[transition-state theory on r2SCAN+rVV10] amorphous SiO₂ surface with 4.1 F atoms per nm², reaction MoCl5 → MoCl4* + Cl* (opening one of the surface's Si-O bonds), cell footprint 1.45 nm², gas pressure set to 10 Pa (remark: this method missed its lab check on sticking probabilities; one patch of a glass that a learned potential made; the product can fall back, so it assumes a further step that takes 1 s; the slab has a lower form; with estimated vibrations): log10 of the net rate per site in s⁻¹ at 150 °C, ignoring competing reactions = -9.2, log10 of the net rate per site in s⁻¹ at 250 °C, ignoring competing reactions = -9.7, log10 of the net rate per site in s⁻¹ at 350 °C, ignoring competing reactions = -10.4, log10 of the net rate per site in s⁻¹ at 450 °C, ignoring competing reactions = -11.0
[transition-state theory on optB88-vdW//r2SCAN+rVV10] clean Ru(0001), reaction Hf(OtBu)4 → C16H35HfO4* + H* (by C-H scission; Hf(OtBu)4 = tetrakis(tert-butoxo)hafnium) at a full inhibitor layer of ethanol (bound by EtOH → C2H5O* + ½ H2; 5.7 per nm²), less one molecule per cell,, cell footprint 1.57 nm², gas pressure set to 10 Pa (remark: not checked against measurements; an unconfirmed saddle; assumes that the H is carried off; the inhibitors move aside, over an unknown barrier; with estimated vibrations): log10 of the net rate per site in s⁻¹ at 150 °C, ignoring competing reactions = -5.2, log10 of the net rate per site in s⁻¹ at 250 °C, ignoring competing reactions = -5.3, log10 of the net rate per site in s⁻¹ at 350 °C, ignoring competing reactions = -5.4
[transition-state theory on rev-vdW-DF2//r2SCAN+rVV10] amorphous Si₃N₄ surface with 4.3 NH₂ nm⁻² and 4.3 NH nm⁻², reaction C3H7Cl2Si* + H2O → C3H8Cl2OSi + H* at a full inhibitor layer of trichloro(propyl)silane (bound by Si(nPr)Cl3 + H* → SiC3H7Cl2* + HCl; 2.6 per nm²), cell footprint 1.16 nm², gas pressure set to 10 Pa (remark: r2SCAN+rVV10 missed its lab check on layers' densities and losses; a higher saddle may lie on the way; its edge-sharing tetrahedra may be unusually reactive; one patch of a glass that a learned potential made; the loss may only thin the layer; the slab has a lower form): log10 of the net rate per site in s⁻¹ at 150 °C, ignoring competing reactions = -8.6, log10 of the net rate per site in s⁻¹ at 250 °C, ignoring competing reactions = -6.9, log10 of the net rate per site in s⁻¹ at 350 °C, ignoring competing reactions = -5.6, log10 of the net rate per site in s⁻¹ at 450 °C, ignoring competing reactions = -4.7
[transition-state theory on r2SCAN+rVV10] amorphous Al₂O₃ with 7.2 OH/nm², reaction Mo(MeCp)(CO)2(NO) → Mo(MeCp)(CO)(NO)* + CO (Mo(MeCp)(CO)2(NO) = dicarbonyl(methylcyclopentadienyl)(nitrosyl)molybdenum) at a full inhibitor layer of bis(dimethylamino)dimethylsilane (bound by SiMe2(NMe2)2 + H* → SiC4H12N* + C2H7N; 1.8 per nm²), cell footprint 1.11 nm², gas pressure set to 10 Pa (remark: not checked against measurements; an unconfirmed saddle; one patch of a glass that a learned potential made; the slab has a lower form; with estimated vibrations): log10 of the net rate per site in s⁻¹ at 150 °C, ignoring competing reactions = -19.6, log10 of the net rate per site in s⁻¹ at 250 °C, ignoring competing reactions = -16.3, log10 of the net rate per site in s⁻¹ at 350 °C, ignoring competing reactions = -14.1
[transition-state theory on rev-vdW-DF2//r2SCAN+rVV10] clean Mo(110), reaction [C6H5N]H* + MoO2Br2 → [C6H5N]MoO2Br* + HBr at a full inhibitor layer of aniline (bound by aniline → C6H6N* + ½ H2; 2.6 per nm²), cell footprint 1.54 nm², gas pressure set to 10 Pa (remark: not checked against measurements; with estimated vibrations): log10 of the net rate per site in s⁻¹ at 250 °C, ignoring competing reactions = -7.7, log10 of the net rate per site in s⁻¹ at 400 °C, ignoring competing reactions = -6.3, log10 of the net rate per site in s⁻¹ at 550 °C, ignoring competing reactions = -5.3
[transition-state theory on optB88-vdW//r2SCAN+rVV10] bare W(110), reaction Hf(NO3)4 → HfN4O12* (with its ring open) at a full inhibitor layer of acetylacetone (enol) (bound by Hacac → C5H7O2* + ½ H2; 2.7 per nm²), 1.48 nm² cell, gas at 10 Pa (remark: not checked against measurements; an upper limit; other bonds change too; with estimated vibrations): log10 of the net rate per site in s⁻¹ at 150 °C, ignoring competing reactions = 4.1, log10 of the net rate per site in s⁻¹ at 250 °C, ignoring competing reactions = 4.0, log10 of the net rate per site in s⁻¹ at 350 °C, ignoring competing reactions = 4.0
[transition-state theory on optB88-vdW//r2SCAN+rVV10] amorphous HfO₂ with 6.7 OH/nm², reaction O-H* + Hf(NMe2)4 → O-Hf(NMe2)3* + HNMe2 (Hf(NMe2)4 = tetrakis(dimethylamido)hafnium), cell footprint 1.19 nm², gas pressure set to 10 Pa (remark: r2SCAN+rVV10 missed its lab check on sticking probabilities; a lower path may exist; includes a rearrangement of the surface; one patch of a glass that a learned potential made; with estimated vibrations): log10 of the net rate per site in s⁻¹ at 150 °C, ignoring competing reactions = 4.1, log10 of the net rate per site in s⁻¹ at 250 °C, ignoring competing reactions = 4.1, log10 of the net rate per site in s⁻¹ at 350 °C, ignoring competing reactions = 4.0, log10 of the net rate per site in s⁻¹ at 450 °C, ignoring competing reactions = 4.0
[transition-state theory on optB88-vdW//r2SCAN+rVV10] bare TiN(100) slab, reaction [C2H5O]* + Ru(EtCp)2 → EtCp* + [C2H5O]Ru(EtCp) (Ru(EtCp)2 = bis(ethylcyclopentadienyl)ruthenium) at a full inhibitor layer of ethanol (bound by EtOH → C2H5O* + ½ H2; 6.7 per nm²), less one molecule per cell,, cell footprint 1.78 nm², gas pressure set to 10 Pa (remark: not checked against measurements; a lower path may exist; from a constrained structure, not a true saddle; its electronic state is in doubt; the final products' energy is unknown; with estimated vibrations): log10 of the net rate per site in s⁻¹ at 150 °C, ignoring competing reactions = -62.3, log10 of the net rate per site in s⁻¹ at 250 °C, ignoring competing reactions = -50.6, log10 of the net rate per site in s⁻¹ at 350 °C, ignoring competing reactions = -42.6
[transition-state theory on rev-vdW-DF2//r2SCAN+rVV10] clean Cu(111), reaction Hf(NMe2)4 → Hf(NMe2)3* + NMe2* (Hf(NMe2)4 = tetrakis(dimethylamido)hafnium) at a full inhibitor layer of butanethiol (bound by BuSH → C4H9S* + ½ H2; 6.1 per nm²), less one molecule per cell,, cell footprint 1.48 nm², gas pressure set to 10 Pa (remark: not checked against measurements; a surface atom is drawn up, over an unknown barrier; from a constrained structure, not a true saddle; its electronic state is in doubt; the final products' energy is unknown; with estimated vibrations): log10 of the net rate per site in s⁻¹ at 150 °C, ignoring competing reactions = -50.0, log10 of the net rate per site in s⁻¹ at 250 °C, ignoring competing reactions = -41.5, log10 of the net rate per site in s⁻¹ at 350 °C, ignoring competing reactions = -35.6